{"formula": "magnesium tin lead oxide Mg4SnPbO8", "sg": "F-43m", "xc": "PBEsol", "remark": "doubtful: it includes the strain energy of another functional's geometry", "mixing energy relative to Mg2PbO4 and Mg2SnO4 in the Fd-3m structure [meV per atom]": 3.508}